{"compound": "lead titanium fluoride PbTiF6", "space_group": "R-3", "method": "r2SCAN", "heat of formation [eV/atom]": -3.29}
{"compound": "zirconium iodide ZrI3", "space_group": "P6_3/mcm", "experimental value": "formation enthalpy = -431 kJ/mol (hexagonal)", "method": "r²SCAN+rVV10", "heat of formation [eV/atom]": -1.11}
{"compound": "Cu3NbO4", "space_group": "Cmmm", "method": "r²SCAN+rVV10", "heat of formation [eV/atom]": -1.42}
{"compound": "Ca-Cu-In compound CaCuIn2", "space_group": "Cmcm", "method": "r²SCAN+rVV10", "heat of formation [eV/atom]": -0.41}
{"compound": "Cu-Zn compound CuZn3", "space_group": "Pnma", "experimental value": "CuZn3 (phase not stated): formation enthalpy = -30.1 kJ/mol (298 K)", "method": "r2SCAN", "heat of formation [eV/atom]": -0.08}
{"compound": "Na-Cu-Bi compound Na2CuBi", "space_group": "Cmcm", "method": "r2SCAN", "heat of formation [eV/atom]": -0.27}
{"compound": "rubidium gold telluride Rb2Au3Te3", "space_group": "P-62m", "method": "r²SCAN+rVV10", "heat of formation [eV/atom]": -0.49}
{"compound": "LuZnPO", "space_group": "P4/nmm", "method": "r2SCAN", "heat of formation [eV/atom]": -1.98}